Simulation summary

normal spinel MgAl2O4, cobalt interstitial (Co(i)) by r2SCAN (remark: a lower state may be missing) → local moment on the Co atom (charge +4, in its PAW sphere) 0.84 μB, local moment on the Co atom (charge +2, in its PAW sphere) 2.61 μB, local moment on the Co atom (charge +1, in its PAW sphere) 1.86 μB, local moment on the Co atom (charge 0, in its PAW sphere) 1.04 μB